HfO2 in No. 29, magnesium substitutional on hafnium complexed with a scandium substitutional on hafnium, charge 0, spin 1/2, about C1 symmetry, nucleus: O with 2 Hf at 2.05 to 2.07 Å and 1 Sc at 2.16 Å, 2.67 Å from the atom with the most spin | HSE06 hybrid DFT (remark: a lower, rearranged state exists; the electron may be partly the host's own) | ¹⁷O A-tensor eigenvalue of smallest magnitude 0.96 MHz | principal component of A(¹⁷O) with the second-largest magnitude 1.19 MHz | ¹⁷O A-tensor eigenvalue of largest magnitude -23.9 MHz | core contribution to the ¹⁷O Fermi contact term 6.89 MHz
baddeleyite (ZrO2), lanthanum substitutional on zirconium complexed with a lanthanum substitutional on zirconium, charge -1, spin 1/2, about C1 symmetry, nucleus: O with 2 Zr at 2.18 Å and 1 La at 2.54 Å, with the most spin | HSE06 hybrid DFT (remark: this charge is never the stable one) | ¹⁷O hyperfine coupling (A_xx + A_yy + A_zz)/3 -46.1 MHz | ¹⁷O dipolar hyperfine coupling T (A∥ = a_iso + 2T) -123 MHz | oxygen-17 quadrupole coupling constant (QCC) -14.6 MHz | η_Q 0.28 | Voronoi spin population of the atom 0.831 electrons | integrated s spin density inside the atomic PAW sphere 0.012 electrons
CuAl2 in No. 140, randomly distributed P_Al substitutional defects, 6.2 per 100 lattice sites, or 9% of the Al sites, atoms at rest, averaged over directions | PBEsol + Kubo-Greenwood | residual resistivity ρ_0 25.4 uOhm cm | residual resistivity per unit defect concentration 4.1 μΩ cm per % of sites
amorphous In-Ga-Zn oxide (In:Ga:Zn = 3:2:1), O atom (bonded to 1 In and 2 Ga; 3.12 Å from the defect) at interstitial H (charge +1; as a hydroxyl; nearest metals Ga at 2.5 Å, In at 2.7 Å, Zn at 2.8 Å, Ga at 3.1 Å and In at 3.1 Å) | r2SCAN meta-GGA (remark: not checked against measurements; a learned potential made the glass; includes a lasting rearrangement of the glass; without the cell's charged background, about 0.2 eV higher per unit of positive charge; with the core hole its sign may differ) | O 1s XPS binding energy shift (initial-state approximation) referenced to the mean of all O sites in the defect-free film 0.34 eV | O 1s BE shift (initial state only, same atom, defective minus pristine) 0.08 eV
a-InGaZnO (In:Ga:Zn = 2:1:3), O atom (bonded to 3 In and 1 Zn; 3.59 Å from the defect) at interstitial H (charge -1; as a hydroxyl; nearest metals Zn at 2.5 Å, In at 2.7 Å, Zn at 2.7 Å, Zn at 2.8 Å and In at 3.1 Å) | r2SCAN meta-GGA (remark: such values missed their lab check; a learned potential made the glass; metals trap two of the electrons, and in HSE06 such forms are almost never as stable as charge +1; includes a lasting rearrangement of the glass) | oxygen-17 quadrupolar coupling C_Q 2.26 MHz | asymmetry parameter η of the electric field gradient tensor 0.41
ZrAl3 in No. 139, (101) facet, D023 structure, 15.6 Å slab, relaxed in the 1×1 cell, cut between atomic planes 0.49 Å apart, with Al outermost on both sides, on one of the slab's two faces, for the Al atom 0.56 Å below the outermost atom | r2SCAN meta-GGA | outward relaxation relative to the bulk-terminated position -0.04 Å | lateral displacement relative to the bulk-terminated position 0.21 Å | net Bader charge -0.14 e | d_min(Al-Al) 2.8 Å
CH3CH2OH* dissociation to CH3CHOH* + H* on Cl/Ru(0001) with 5.9 Cl atoms/nm², 1.02 nm² cell | harmonic transition-state theory on r2SCAN+rVV10//rev-vdW-DF2 (remark: the same calculation in rev-vdW-DF2 missed its lab check on clean surfaces' barriers; any barrier to entering the layer is left out) | base-10 logarithm of the reaction probability per incident gas molecule at 300 °C, if not blocked by the layer -2.2
single Ti adatom on Au(111) with both in-plane lattice constants reduced by 1.5% | r2SCAN+rVV10 (remark: this method missed its lab check on metal adatoms; one such structure, met by chance) | adsorption energy from the free atom, once it has entered or rearranged the surface -4.693 eV